A sheet of Mo2SSe3 (-1% uniaxial strain in its plane, at right angles to a shortest lattice vector) was studied in PBE+rVV10L, where its energy relative to the unstrained structure equals 1.140 meV/atom and its in-plane uniaxial stress (+ tensile, − compressive) equals -1.151 N/m. Within PBE, W3Mo5N8 (Cm) (+1.5% uniaxial strain along [001], other dimensions held) (remark: doubtful) is found to have an energy relative to the unstrained structure of 4.600 meV/atom.